First-principles data

AM05 gives ordered Ga0.5Al0.5BN2 in R3m a hole mass (harmonic mean over directions) of 0.645 m_e.